Simulation summary

interstitial hydrogen in low-density amorphous InGaZnO4 (5.24 g/cm³), Fermi level at the conduction band minimum, against ½H2 by r²SCAN (remark: a learned potential made the glass; not checked against measurements) → std. dev. over samples of E_f at the most stable site, charge +1 0.11 eV, SD over samples of E_f at the most stable site (q = -1, hydride only at q = -1) 0.21 eV